- In3GaN4 in Cm, monoclinic: HSE06 hybrid DFT calculated band gap 1.17 eV